First-principles data

- B27 titanium monosilicide: GGA-PBEsol heat of formation -0.85 eV atom⁻¹; vs expt.: formation enthalpy -39.2 kcal/mol (298 K)
- Ta2CuSb3 (space group P-4m2): HSE elastic constant C33 265.7 GPa, elastic constant C44 87.47 GPa, Poisson's ratio (Voigt–Reuss–Hill average) 0.265, aggregate compressional wave velocity V_P 4.654 km s⁻¹, transverse wave speed c_T in a polycrystalline solid 2.630 km s⁻¹, Debye temperature derived from elastic moduli 323.4 K
- Ti6SeO5 (space group P-62m), -2% (10-10) biaxial strain: GGA-PBEsol mean atomic volume 10.4 Å3/atom
- AlMn2Ge (space group I4mm), -1% uniaxial strain parallel to [110]: r2SCAN+rVV10 mean atomic volume 13.1 Å3/atom